ordered GaSb0.75P0.25 (P-43m) by GGA-PBEsol -> average DOS within approximately ±0.4 eV of the Fermi level 0.043 states/eV per atom
Tl2WCl6 (Fm-3m), neutral W antisite on the Tl site (W(Tl)), periodic cell with 36 atoms by GGA-PBE -> average DOS within approximately ±0.4 eV of the Fermi level 0.827 states/eV per atom